Computed values

According to r2SCAN+U, O4 V1 Zr1 (space group C2/m, No. 12) has a wavenumber shift per unit pressure of the highest-lying mode of 4.8 cm-1/GPa, a Gruneisen parameter of the highest phonon mode of 0.74 and an incompressibility of 137 GPa.
At the r2SCAN+rVV10 level, As4 Mg1 Sn2 Zn1 (space group I-4, No. 82) shows a wavenumber shift per unit pressure of the highest-lying mode of 8.4 cm-1/GPa, a Gruneisen parameter of the highest phonon mode of 1.62, a lowest mode Grüneisen constant from 50 cm-1 upwards of -2.1 and an incompressibility of 60 GPa.